Calculated properties

Calculations on the gas-phase reaction GeMe3(NHMe) → GeMe3 + NHMe with PBE0-D3(BJ) yield a Ge-L bond length in the reactant (L = leaving ligand, bound through N) of 1.847 Å, a total Mayer-Wiberg bond order to the leaving ligand of 0.86, a reciprocal of the compliance constant of the bond that breaks of 307 N/m, a Bader charge of the leaving ligand in the reactant of -0.56 e and an electronic dissociation energy with fragments kept at their geometries in the reactant of 344 kJ mol⁻¹.
Calculations on the gas-phase reaction GeH3(NCO) → GeH3 + NCO with PBE0-D3(BJ) yield a Ge-L bond length in the reactant (L = leaving ligand, bound through N) of 1.831 Å, a total Mayer-Wiberg bond order to the leaving ligand of 0.80, a reciprocal of the compliance constant of the bond that breaks of 305 N/m, a Bader charge of the leaving ligand in the reactant of -0.66 e and an electronic dissociation energy with fragments kept at their geometries in the reactant of 417 kJ mol⁻¹.
Calculations on the gas-phase reaction Ge(NCO)4 → Ge(NCO)3 + NCO with PBE0-D3(BJ) yield a Ge-L bond length in the reactant (L = leaving ligand, bound through N) of 1.796 Å, a total Mayer-Wiberg bond order to the leaving ligand of 0.79, a reciprocal of the compliance constant of the bond that breaks of 343 N/m, a Bader charge of the leaving ligand in the reactant of -0.60 e and an electronic dissociation energy with fragments kept at their geometries in the reactant of 419 kJ mol⁻¹.
With PBE0-D3(BJ), we obtain for the gas-phase reaction GeCl4(NMe3) → GeCl4 + NMe3 a Ge-L bond length in the reactant (L = leaving ligand, bound through N) of 2.370 Å, a total Mayer-Wiberg bond order to the leaving ligand of 0.32, a reciprocal of the compliance constant of the bond that breaks of 22 N/m, a Bader charge of the leaving ligand in the reactant of 0.15 e and an electronic dissociation energy with fragments kept at their geometries in the reactant of 120 kJ mol⁻¹.
With PBE0-D3(BJ), we obtain for the gas-phase reaction GeMe(NMe2)3 → GeMe(NMe2)2 + NMe2 a Ge-L bond length in the reactant (L = leaving ligand, bound through N) of 1.837 Å, a total Mayer-Wiberg bond order to the leaving ligand of 0.82, a reciprocal of the compliance constant of the bond that breaks of 303 N/m, a Bader charge of the leaving ligand in the reactant of -0.56 e and an electronic dissociation energy with fragments kept at their geometries in the reactant of 315 kJ mol⁻¹.
With PBE0-D3(BJ), we obtain for the gas-phase reaction Ge(NH2)(NMe2)3 → Ge(NMe2)3 + NH2 a Ge-L bond length in the reactant (L = leaving ligand, bound through N) of 1.834 Å, a total Mayer-Wiberg bond order to the leaving ligand of 0.86, a reciprocal of the compliance constant of the bond that breaks of 312 N/m, a Bader charge of the leaving ligand in the reactant of -0.54 e and an electronic dissociation energy with fragments kept at their geometries in the reactant of 382 kJ mol⁻¹.
With PBE0-D3(BJ), we obtain for the gas-phase reaction GeCl2(NHMe2) → GeCl2 + HNMe2 a Ge-L bond length in the reactant (L = leaving ligand, bound through N) of 2.164 Å, a total Mayer-Wiberg bond order to the leaving ligand of 0.51, a reciprocal of the compliance constant of the bond that breaks of 90 N/m, a Bader charge of the leaving ligand in the reactant of 0.15 e and an electronic dissociation energy with fragments kept at their geometries in the reactant of 132 kJ mol⁻¹.
With PBE0-D3(BJ), we obtain for the gas-phase reaction GeCl(NH2)3 → GeCl(NH2)2 + NH2 a Ge-L bond length in the reactant (L = leaving ligand, bound through N) of 1.811 Å, a total Mayer-Wiberg bond order to the leaving ligand of 0.90, a reciprocal of the compliance constant of the bond that breaks of 344 N/m, a Bader charge of the leaving ligand in the reactant of -0.51 e and an electronic dissociation energy with fragments kept at their geometries in the reactant of 384 kJ mol⁻¹.